Simulation summary

Compound; Symmetry; Method; Bulk modulus [GPa]
Ta2NbW2Re4; I4/mmm; r²SCAN; 306